PBE+D3(BJ) run on B2NP [P-6m2], at 3 GPa finished: hole effective mass mh* harmonically averaged over directions = 0.091 m0
DFT-PBEsol run on ordered Sn0.75Ge0.25O2 [Pmmm, no. 47] finished: hole effective mass mh* harmonically averaged over directions = 1.519 m0
DFT-PBEsol run on AlGa3P3Sb [Pmm2, no. 25], lattice fixed to that of Ga3AlAs3Sb finished: hole effective mass mh* harmonically averaged over directions = 0.112 m0
GLLB-SC run on CdBaF4 [R-3m, no. 166] (remark: doubtful) finished: hole effective mass mh* harmonically averaged over directions = 2.937 m0
DFT-PBEsol run on Sn2CaBaO6 [Imm2, no. 44] (remark: doubtful) finished: hole effective mass mh* harmonically averaged over directions = 2.165 m0
DFT (LDA) run on CdSnO2 [P4mm, no. 99] finished: hole effective mass mh* harmonically averaged over directions = 0.613 m0
GLLB-SC run on ordered AlSe0.625S0.375 [Pm, no. 6], (001) in-plane biaxial strain of +2.4% finished: hole effective mass mh* harmonically averaged over directions = 0.551 m0
DFT-r2SCAN run on AlScLaN3 [P3m1, no. 156] finished: hole effective mass mh* harmonically averaged over directions = 0.614 m0